Calculated properties

ScPd14Te [No. 123] by DFT (r2SCAN) → states at the Fermi level 0.89 per eV per atom